Calculations on ScInAlN3 in P3m1 (-2.25% biaxial strain parallel to (10-10)) with DFT-LDA yield a CBM effective mass of 0.52 m0.

With DFT (PBEsol), we obtain for NaBiSe2 in R-3m a shear modulus (VRH average) of 22.13 GPa, a polycrystalline Young's modulus (Hill) of 55.52 GPa, a C11 of 77.90 GPa, a C12 of 23.06 GPa and a C13 of 23.43 GPa.